With PBE+D3(BJ), we obtain for trigonal PbSiCl6 (P312) a lowest optical phonon at the zone centre (negative if imaginary) of -39.59 cm⁻¹. With PET-OMAD-S (machine-learned potential), we obtain for orthorhombic WTiO4 (Pnc2) a lowest optical phonon at the zone centre (negative if imaginary) of -109.8 cm⁻¹. With r²SCAN+D3(BJ), we obtain for cubic perovskite strontium titanium trioxide a lowest optical phonon at the zone centre (negative if imaginary) of -47.53 cm⁻¹ and a mean electronic relative permittivity of 5.625. In the lab, SrTiO3 (Pm-3m) shows an electronic permittivity of 5.2 (perovskite). Calculations on rhombohedral ScInSe2Te (R3m) with PBE+D3(BJ) yield a lowest optical phonon at the zone centre (negative if imaginary) of 27.01 cm⁻¹. Calculations on orthorhombic HfIr3Rh3As4 (Amm2) with MACE-MPA-0 (machine-learned potential) yield a lowest optical phonon at the zone centre (negative if imaginary) of 26.01 cm⁻¹. Calculations on rhombohedral BaAl2ZrO6 (R32) with SevenNet-l3i5 (machine-learned potential) yield a lowest optical phonon at the zone centre (negative if imaginary) of -228.9 cm⁻¹. Calculations on an ultrathin sheet of NbSe2 (niobium(IV) selenide) (uniaxial strain εyy = +1.5%, y in-plane and ⊥ shortest lattice vector) with GFN1-xTB (tight binding) yield a lowest optical phonon at the zone centre (negative if imaginary) of 102.6 cm⁻¹. With DFT (r2SCAN), we obtain for stishovite (silicon(IV) oxide) (at a pressure of 5 GPa) a lowest optical phonon at the zone centre (negative if imaginary) of 227.2 cm⁻¹. Calculations on BaB6 (Pm-3m) (-1.5% biaxial strain in the (111) plane) with DFT (PBEsol) yield a lowest optical phonon at the zone centre (negative if imaginary) of 179.9 cm⁻¹. Calculations on cubic Ru7Co (Im-3m) with GFN1-xTB (tight binding) yield a lowest optical phonon at the zone centre (negative if imaginary) of -259.7 cm⁻¹. Calculations on CeCuSnH (P-3m1) with DFT (PBE) yield a lowest optical phonon at the zone centre (negative if imaginary) of 80.83 cm⁻¹. With DFT (PBE), we obtain for orthorhombic ordered TiSi0.5Ge0.5 (Pmmm) a lowest optical phonon at the zone centre (negative if imaginary) of 83.96 cm⁻¹. With rigid-ion Morse (force field), we obtain for tetragonal barium metatitanate (P4mm) (under uniaxial strain of -0.5% in the [001] direction) (remark: doubtful) a lowest optical phonon at the zone centre (negative if imaginary) of 192.0 cm⁻¹. Calculations on monoclinic Mg7SeSTe5 (Cm) with PET-MAD-S 1.6 (machine-learned potential) yield a lowest optical phonon at the zone centre (negative if imaginary) of 39.93 cm⁻¹. Calculations on PdSeS (P21/c) (+0.5% uniaxial strain along [001]) with r²SCAN+rVV10 yield a lowest optical phonon at the zone centre (negative if imaginary) of 24.19 cm⁻¹. With DFT (PBEsol), we obtain for monoclinic Al6PAs2Sb3 (Pm) a lowest optical phonon at the zone centre (negative if imaginary) of 47.88 cm⁻¹. Calculations on orthorhombic ordered TiSn0.5Ge0.5O4 (Cmm2) with DFT (PBEsol) (remark: doubtful) yield a lowest optical phonon at the zone centre (negative if imaginary) of -32.29 cm⁻¹. With PET-OMat-S+D3(BJ) (machine-learned potential), we obtain for HgZn3Se4 (P3m1) a lowest optical phonon at the zone centre (negative if imaginary) of 24.55 cm⁻¹. With MACE-MPA-0 (machine-learned potential), we obtain for rhombohedral LiZn3SbO6 (R-3c) a lowest optical phonon at the zone centre (negative if imaginary) of 59.31 cm⁻¹. With DFT (r2SCAN), we obtain for BaSe3 (P-421m) (+0.75% biaxial strain in the (001) plane) a lowest optical phonon at the zone centre (negative if imaginary) of 56.25 cm⁻¹. Calculations on hexagonal LiCuS (P63/mmc) (+1% (0001) biaxial strain) with DFT (PBE) yield a lowest optical phonon at the zone centre (negative if imaginary) of 47.83 cm⁻¹. Calculations on monoclinic ordered Sn0.25Ge0.25Si0.5O2 (P2/m) with DFT (PBE) yield a lowest optical phonon at the zone centre (negative if imaginary) of 147.7 cm⁻¹, a mean electronic relative permittivity of 4.070 and a long-wavelength refractive index (mean over directions) of 2.017. Calculations on zinc blende indium monoarsenide (F-43m) (-2.4% (001) biaxial strain) with PET-OMAD-S+D3(BJ) (machine-learned potential) yield a lowest optical phonon at the zone centre (negative if imaginary) of 222.2 cm⁻¹. With DFT (PBEsol), we obtain for monoclinic Ca2Ti2MnO8 (C2/m) (+1% (001) biaxial strain) a lowest optical phonon at the zone centre (negative if imaginary) of 85.67 cm⁻¹. Calculations on an ultrathin sheet of BiSbSe3 with DFT (LDA) yield a lowest optical phonon at the zone centre (negative if imaginary) of 49.34 cm⁻¹. Calculations on tetragonal Cu2PbNP (P4/mmm) with DFT (PBE) yield a lowest optical phonon at the zone centre (negative if imaginary) of -162.0 cm⁻¹. Calculations on tetragonal ordered Ga0.25Al0.75N (P-4m2) (-2.4% (110) biaxial strain) with DFT (PBEsol) yield a lowest optical phonon at the zone centre (negative if imaginary) of 183.5 cm⁻¹. Calculations on a sheet of GeCl2 with DFT (PBEsol) yield a lowest optical phonon at the zone centre (negative if imaginary) of 61.07 cm⁻¹. Calculations on CuPt-ordered Ga0.5Al0.5As (at a pressure of 1 GPa) with GFN1-xTB (tight binding) yield a lowest optical phonon at the zone centre (negative if imaginary) of 41.43 cm⁻¹. Calculations on trigonal Y3GaN4 (P3m1) (at a pressure of 16 GPa) with DFT (PBE) (remark: doubtful) yield a lowest optical phonon at the zone centre (negative if imaginary) of 53.38 cm⁻¹, a mean electronic relative permittivity of 7.483 and a long-wavelength refractive index (mean over directions) of 2.736. Calculations on monoclinic Mg6O5S (P2/m) with MACE-MPA-0 (machine-learned potential) yield a lowest optical phonon at the zone centre (negative if imaginary) of 105.5 cm⁻¹. Calculations on monoclinic Li2HfO3 (lithium metahafnate) (C2/m) (+3% (001) biaxial strain, out-of-plane dimension fixed) with DFT (LDA) yield a lowest optical phonon at the zone centre (negative if imaginary) of 172.0 cm⁻¹, a mean electronic relative permittivity of 3.773 and a long-wavelength refractive index (mean over directions) of 1.942.